At the r2SCAN+SOC level, Hf5InSc3 in No. 42 (remark: doubtful: it includes the strain energy of another functional's geometry) shows a Sc8In–Hf8In mixing energy (I4/mmm endmembers as reference) of 40.05 meV atom⁻¹.